When a surface Cu atom (bonded to 2 O; 0.9 Å below the adsorbate-free surface's top heavy atom; one of 2 alike) beside reacted trisilylamine (split into H8NSi3 (on Cu and O) and H (on Cu)) on clean Cu$_2$O(111) surface (coverage 0.81 per nm²) is calculated with PBEsol ΔSCF on r2SCAN+rVV10 geometries (remark: its lab check passed, but had no case like this; another termination may be more stable; the surface is metastable, as it has a lower form; other products may be lower; less sure for a transition metal in a compound), the XPS chemical shift of Cu 2p3/2 from the substrate component is 0.22 eV.